Formula, Symmetry, Theory, Result
tetragonal Pb2TeSe, P4/mmm, EV93, N(E) within ~0.2 eV of E_F 0.645 states/eV per atom
hexagonal zirconium tungsten chromium carbide ZrWCrC, P-6m2, MS0, N(E) within ~0.2 eV of E_F 0.981 states/eV per atom
cubic zirconium titanium oxide Zr3TiO, Pm-3m, N12, N(E) within ~0.2 eV of E_F 0.840 states/eV per atom
rhombohedral calcium scandium iron sulfide CaSc2FeS6, R-3, WC, N(E) within ~0.2 eV of E_F 0.538 states/eV per atom; spin polarisation in the vicinity of the Fermi level -89.60 %; highest spin magnetic moment among all atomic sites 1.549 μB